{"formula": "Ir₃Pd₃Ta₂Mg₄", "sg": "P4/mmm", "xc": "optPBE-vdW", "density of states within about 0.4 eV of the Fermi energy [states/eV per atom]": 0.559}
{"formula": "AgY₂Mg", "sg": "P4mm", "xc": "r2SCAN-L", "density of states within about 0.4 eV of the Fermi energy [states/eV per atom]": 1.040}
{"formula": "In₂B₆N₅P₃", "sg": "P3m1", "xc": "HSE06", "density of states within about 0.4 eV of the Fermi energy [states/eV per atom]": 0.035}
{"formula": "Au₂AgCuBa₄O₈", "sg": "I4/mmm", "xc": "vdW-DF", "remark": "doubtful: the average over energy may be far from the value at the Fermi level itself, and can even change the other way", "density of states within about 0.4 eV of the Fermi energy [states/eV per atom]": 0.715}
{"formula": "NpB12", "sg": "Fm-3m", "xc": "LDA+SOC", "density of states within about 0.4 eV of the Fermi energy [states/eV per atom]": 0.391, "largest local spin magnetic moment μ_spin [Bohr magnetons]": 0.011}
{"formula": "NiFe₂Hf₃", "sg": "P4/mmm", "xc": "LDA", "density of states within about 0.4 eV of the Fermi energy [states/eV per atom]": 0.838}
{"formula": "Cu₂ScHfSi₂", "sg": "P2₁/m", "case": "biaxially strained by +2.4% in the (100) plane, cell otherwise fixed", "xc": "r2SCAN", "density of states within about 0.4 eV of the Fermi energy [states/eV per atom]": 0.417, "mean biaxial stress (tension positive) [GPa]": 7.568}
{"formula": "ordered Mg₄PdAg₂Sn₀.₅Si₀.₅", "sg": "C2/m", "case": "at 6 gigapascals", "xc": "PBEsol", "density of states within about 0.4 eV of the Fermi energy [states/eV per atom]": 0.276}
{"formula": "MnMo₃Se₈", "sg": "R3̄m", "case": "fixed Cr₃MnSe₈ cell", "xc": "rev-vdW-DF2", "density of states within about 0.4 eV of the Fermi energy [states/eV per atom]": 0.634, "spin polarisation in the vicinity of the Fermi level [%]": 9.16, "largest local spin magnetic moment μ_spin [Bohr magnetons]": 2.732}
{"formula": "Sr6FeCoC8", "sg": "P-1", "xc": "PBEsol", "density of states within about 0.4 eV of the Fermi energy [states/eV per atom]": 0.393, "spin polarisation in the vicinity of the Fermi level [%]": -26.67, "largest local spin magnetic moment μ_spin [Bohr magnetons]": 1.033}
{"formula": "Al₃CuLiNiZr₃", "sg": "P6̄2c", "case": "at 6 gigapascals", "xc": "r2SCAN", "density of states within about 0.4 eV of the Fermi energy [states/eV per atom]": 0.555}
{"formula": "FeZn2", "sg": "I4/mmm", "case": "spins 120° spiral", "xc": "PBEsol", "density of states within about 0.4 eV of the Fermi energy [states/eV per atom]": 0.794, "largest local spin magnetic moment μ_spin [Bohr magnetons]": 2.197, "ΔE vs. the FM-start solution [meV per Fe atom]": 253.5}
{"formula": "InCuAuNi", "sg": "P4₂22", "xc": "LDA", "density of states within about 0.4 eV of the Fermi energy [states/eV per atom]": 0.426}
{"formula": "NiCoRu₆Mo₄", "sg": "Cm", "case": "+0.75% [001] uniaxial strain", "xc": "r2SCAN+rVV10", "density of states within about 0.4 eV of the Fermi energy [states/eV per atom]": 0.991}
{"formula": "RuMnNb₄", "sg": "Pmmn", "xc": "LDA", "density of states within about 0.4 eV of the Fermi energy [states/eV per atom]": 0.781}
{"formula": "Sn₃ReS₆Se₂", "sg": "Pm", "xc": "r2SCAN+rVV10", "density of states within about 0.4 eV of the Fermi energy [states/eV per atom]": 0.220, "spin polarisation in the vicinity of the Fermi level [%]": 22.06, "largest local spin magnetic moment μ_spin [Bohr magnetons]": 1.253}
{"formula": "In₉Ag₃SrBa₂", "sg": "Fmm2", "xc": "r2SCAN+D3(BJ)", "density of states within about 0.4 eV of the Fermi energy [states/eV per atom]": 0.411}
{"formula": "uranium diantimonide", "sg": "P4/nmm", "case": "+1% [110] uniaxial strain", "xc": "r2SCAN", "density of states within about 0.4 eV of the Fermi energy [states/eV per atom]": 0.821, "largest local spin magnetic moment μ_spin [Bohr magnetons]": 2.095, "experiment": "unstrained USb2 (ZrSiS type, P4/nmm): ordered moment = 1.9 μB (for U)"}
{"formula": "tungsten mononitride", "sg": "P6₃mc", "case": "starting from the P63mc structure", "xc": "LAK", "density of states within about 0.4 eV of the Fermi energy [states/eV per atom]": 0.367}
{"formula": "Pt₃Pd₃Ge₈", "sg": "P2/m", "case": "0% unlike-species pairs, P2/m ordering", "xc": "PBEsol", "density of states within about 0.4 eV of the Fermi energy [states/eV per atom]": 0.352, "E_rel (reference: P2/m ordering, 100% unlike pairs) [meV atom⁻¹]": 4.811}
{"formula": "GaZnPdIr₂FeTi₂", "sg": "I2₁2₁2₁", "case": "+1.2% [100] uniaxial strain", "xc": "PBEsol", "density of states within about 0.4 eV of the Fermi energy [states/eV per atom]": 0.388, "spin polarisation in the vicinity of the Fermi level [%]": 12.51, "largest local spin magnetic moment μ_spin [Bohr magnetons]": 0.419, "strain energy [meV atom⁻¹]": 1.207, "longitudinal stress in uniaxial tension (+) or compression (−) [GPa]": 1.877}
{"formula": "ZrNbMn2", "sg": "I41/amd", "case": "spins alternating (110) planes", "xc": "PBEsol", "density of states within about 0.4 eV of the Fermi energy [states/eV per atom]": 0.890, "largest local spin magnetic moment μ_spin [Bohr magnetons]": 0.000, "energy difference ΔE with respect to the ferromagnetically initialised state [meV per Mn atom]": 2.76}
{"formula": "RuGe4", "sg": "P3121", "xc": "LDA", "remark": "doubtful: the average over energy may be far from the value at the Fermi level itself, and can even change the other way", "density of states within about 0.4 eV of the Fermi energy [states/eV per atom]": 0.434}
{"formula": "Pt₁₂Cr", "sg": "Im3̄", "xc": "PBEsol", "remark": "not the ground state", "density of states within about 0.4 eV of the Fermi energy [states/eV per atom]": 1.334, "spin polarisation in the vicinity of the Fermi level [%]": 17.55, "G_VRH [GPa]": 73.62, "Young's modulus (Voigt–Reuss–Hill average) [GPa]": 202.1, "c11 [GPa]": 375.9, "c12 [GPa]": 207.4}